compound & system & functional & remark & result \\
\hline
V_O at the 180° (100) DW in polar o-phase ZrO2 (Pca2_1) & tetragonal mode flipped across the wall, polar layers aligned, charge state 0, fractional position (0.25, 0.25, 0.25) in the non-polar parent cell, O site of coordination 4, 1 defect per 51 Å² of wall & LDA on r²SCAN+rVV10 geometries & not checked against measurements & defect binding energy at the domain wall, where positive values favor binding 0.119 eV; unsigned energy difference of the defect between the two domains 0.003 eV \\
Cd_Zn substitutional defect at the 180° DW on (21-30) in wz-ZnO & array of kinks spaced 2.5 cells apart on an IDB*, wall moves as the kinks move, defect of charge 0, wall area 89 Å²/defect & LDA on r²SCAN+rVV10 geometries & not checked against measurements & defect binding energy at the domain wall, where positive values favor binding 0.033 eV; unsigned energy difference of the defect between the two domains 0.001 eV \\
an interstitial O at the 180° domain wall on (100) in polar orthorhombic (Pca21) HfO2 & with the tetragonal pattern reversed and the polar layers in register, charge -2, defect at (0, 0, 0.5) of the non-polar parent's cell, one defect per 51 Å² of wall & LDA on r²SCAN+rVV10 geometries & not checked against measurements; the interstitial leaves its cage as the wall passes; the defect changes its form as the wall passes; a layer can be half reversed, so the wall's places are only nominal; the extra O can hold its layer partly reversed; the wall slides freely from some places; uncorrected for its images' field, which can attract the wall & defect binding energy at the domain wall, where positive values favor binding 0.388 eV \\
B in place of Zn at the 180° domain wall on (21-30) in wurtzite ZnO & an IDB* with a kink every 2½ cells, whose step moves those kinks, charge +1, one defect per 89 Å² of wall & r²SCAN+rVV10 & not checked against measurements; uncorrected for its images' field, which can attract the wall & defect binding energy at the domain wall, where positive values favor binding 0.193 eV; unsigned energy difference of the defect between the two domains 0.000 eV \\
Yb_Ga substitutional defect at the 180° DW on (21-30) in wz-GaN & array of kinks spaced 2.5 cells apart on an IDB*, wall moves as the kinks move, defect of charge 0, wall area 87 Å²/defect & HSE06 on r²SCAN+rVV10 geometries & not checked against measurements & defect binding energy at the domain wall, where positive values favor binding 0.110 eV; unsigned energy difference of the defect between the two domains 0.000 eV \\